According to r²SCAN, Ge_Ga (next to 4 N) in Al₂Ga₃N₄P (space group Cm, monoclinic) (on 1 of 9 sublattice sites) has a N(E) within ~0.4 eV of EF of 0.115 states/eV per atom. According to BEEF-vdW, the (001) facet of Mo₅WNb₆ (space group Immm, orthorhombic) (slab thickness = 13.6 Å) has a N(E) within ~0.2 eV of EF of 0.881 states/eV per atom. At the vdW-DF level, CdCaCu₄Si₂Te₈ (space group Amm2, orthorhombic) shows a calculated VBM–CBM gap of 0.5 eV. According to GGA-PBEsol, V_Pb× (next to 3 S and 3 Se) in SnPb₇S₆Se₂ (space group P1̄, triclinic) (32-atom host supercell) has a calculated largest energy gap near the Fermi level of 0.205 eV and a calculated energy gap between occupied and unoccupied states of 0.205 eV. At the EV93 level, Cu₄PdSb (space group F4̄3m, cubic) shows a N(E) within ~0.4 eV of EF of 0.419 states/eV per atom. According to LDA+U, the (100) surface of CoI2O6 (space group P21) (10.8 Å film) has a total magnetic moment per atom of 0.3 μB per atom. At the GGA-PBEsol level, V_Ca× in dolomite-type CaB₂SnO₆ (relative to the pure elements, supercell of 40 atoms) shows a formation energy of 11.1 eV. At the r²SCAN level, the (101) facet of PdRh₄Ta₅ (space group P4/mmm, tetragonal) (slab thickness = 11.2 Å) shows a surface formation energy of 2.7 J m-2. At the optB86b-vdW level, Ca_Zn in LiNbO3-type TiZnO₃ (space group R3c, rhombohedral) (on 1 of 8 sublattice sites) (remark: doubtful: it includes the strain energy of another functional's geometry) shows an energy of substitution of -3.6 eV. According to r²SCAN, a neutral K interstitial in KInW2O8 (space group P-3m1) (36-atom cell, from the pure elements) has a formation energy of -0.1 eV. At the HSE level, the (110) facet of InCu₂Hf (space group Fm3̄m, cubic) (slab thickness = 4.5 Å) (remark: doubtful: it includes the strain energy of another functional's geometry) shows a surface formation energy of 1.4 J m-2. According to r²SCAN+SOC, the (101̄0) facet of GaZnAu₄Sc₂ (space group R3̄m, rhombohedral) (slab thickness = 6.6 Å) (remark: doubtful: it includes the strain energy of another functional's geometry) has a surface formation energy of 1.1 J m-2. According to r²SCAN, the (001) surface of WPt3Ni (space group C2/c) (8.8 Å film) has a mean nearest-neighbor separation of 2.583 Å, a height difference between the highest and lowest nuclei in the film of 6.728 Å and a minimum nearest-neighbour distance of 2.523 Å. According to HLE17, the (100) facet of Ag₂SrTe₂ (space group I4/mmm, tetragonal) (slab thickness = 6.3 Å) has a calculated VBM–CBM gap of 0.0 eV. According to HSE12, the (101̄0) facet of Rh₂Mg (space group P6₃/mmc, hexagonal) (slab thickness = 4.4 Å) has a calculated VBM–CBM gap of 0.0 eV. According to HSE12s, the (010) facet of W₂Ta₂C₃Si (space group C2/m, monoclinic) (slab thickness = 7.7 Å) has an electron work function of 4.4 eV.